Calculations on an O atom (bonded to 1 In and 2 Ga; 3.40 Å from the defect) at an O vacancy holding one H (charge -1; as H on metal; the missing O was bonded to 1 In, 1 Ga and 2 Zn; nearest metals Ga at 1.9 Å, Zn at 2.1 Å, In at 2.3 Å, Ga at 2.4 Å and Zn at 2.5 Å) in amorphous phase of InGaZnO₄ (270 K/ps quench) with LAK on r2SCAN geometries (remark: such values missed their lab check; a learned potential made the glass; metals trap two of the electrons, and in HSE06 such forms are almost never as stable as charge +1) yield a ¹⁷O QCC (C_Q) of 4.30 MHz.

With HSE06 on r2SCAN geometries, we obtain for an O atom (bonded to 3 In and 1 Zn; 3.75 Å from the defect) at an O vacancy (charge +2; the missing O was bonded to 2 In, 1 Ga and 1 Zn; nearest metals Zn at 2.2 Å, Ga at 2.4 Å, In at 2.4 Å, In at 2.6 Å and Zn at 3.5 Å) in amorphous In-Ga-Zn oxide (In:Ga:Zn = 2:1:1) (remark: such values missed their lab check; a learned potential made the glass) a ¹⁷O QCC (C_Q) of 3.48 MHz.